Computed values

According to r2SCAN, Nb1 Pd4 Pt2 in No. 1 has a density of states at the Fermi level of 0.60 per eV per atom.

At the r2SCAN+rVV10 level, I6 In5 Tl1 in No. 12 shows an average QTAIM atomic volume of Tl of 33.5 Å³, an average QTAIM atomic volume of In of 32.1 Å³ and an average QTAIM atomic volume of I of 49.5 Å³.